At the transition-state theory on r2SCAN+rVV10 level, one F atom on suspended monolayer hexagonal BN with a tetravacancy of one N and its three bonded neighbours (remark: not checked against measurements; bonds of the sheet break open; a lower site may be missing; only between two bound sites, not for getting free; leaving the opening costs more; rough, by a factor of ten or more; no tunnelling) shows a decadic logarithm of the rate coefficient in s⁻¹ for surmounting the through-sheet barrier from the landing site at 25 °C of 3.9, a base-10 logarithm of the rate prefactor in s⁻¹ for passing through the sheet from the landing position, T = 25 °C of 12.5, a decadic logarithm of the rate coefficient in s⁻¹ for surmounting the through-sheet barrier from the landing site at 400 °C of 8.7 and a base-10 logarithm of the rate prefactor in s⁻¹ for passing through the sheet from the landing position, T = 400 °C of 12.6.